The reaction Ru(chd)(CO)3 → Ru(chd)(CO)2* + CO (Ru(chd)(CO)3 = tricarbonyl(1,3-cyclohexadiene)ruthenium) at a full inhibitor layer of butanal (bound by butanal → C4H8O*; 0.9 per nm²) on amorphous Si3N4 surface with 4.3 NH2 nm⁻² and 4.3 NH nm⁻² (1.16 nm² surface unit cell) was studied in rev-vdW-DF2//r²SCAN+rVV10 (remark: not checked against measurements; an unconfirmed saddle; its edge-sharing tetrahedra may be unusually reactive; one patch of a glass that a learned potential made; the slab has a lower form), where its apparent activation energy relative to the separated reactants equals 0.84 eV, its E_TS − E_IS, with the adsorbed state as initial state (IS) equals 1.54 eV and its ΔE_TS = E_TS(with inhibitor) − E_TS(without inhibitor), best site on each surface equals -0.04 eV.

The reaction O-H* + Mo(C6H6)2 → O-Mo(C6H6)(C6H6·H)* on amorphous Ta2O5 with 4.7×10¹⁴ OH/cm² (1.27 nm² surface unit cell) was studied in HSE06-D3(BJ)//r²SCAN+rVV10 (remark: r2SCAN+rVV10 missed its lab check on barriers; a lower path may exist; a structure isn't fully relaxed; one patch of a glass that a learned potential made; the slab has a lower form), where its apparent activation energy relative to the separated reactants equals -0.13 eV.

Within rev-vdW-DF2//r²SCAN+rVV10, the reaction MoO2(acac)2 → C10H13MoO6* + H* (by C-H scission; MoO2(acac)2 = bis(acetylacetonato)dioxomolybdenum) at a full inhibitor layer of aniline (bound by aniline → C6H6N* + ½ H2; 2.6 per nm²) on bare Mo(110) (1.54 nm² cell) (remark: not checked against measurements) is found to have an apparent activation energy relative to the separated reactants of 0.52 eV, an E_TS − E_IS, with the adsorbed state as initial state (IS) of 1.54 eV and a ΔE_TS = E_TS(with inhibitor) − E_TS(without inhibitor), best site on each surface of 6.35 eV.

The reaction O-H* + MoO2Cl2 → O-MoO2Cl* + HCl at a full inhibitor layer of 1,2,4-triazole (bound by triazole + OH* → C2H2N3* + H2O; 3.4 per nm²), less one molecule per cell, on amorphous SiO2 with 4.1 OH per nm² (1.45 nm² cell) was studied in HSE06-D3(BJ)//r²SCAN+rVV10 (remark: not checked against measurements; one patch of a glass that a learned potential made; the slab has a lower form), where its apparent activation energy relative to the separated reactants equals -0.19 eV, its E_TS − E_IS, with the adsorbed state as initial state (IS) equals 0.91 eV and its reaction energy to the fully separated products, referenced to the separated reactants equals 0.02 eV.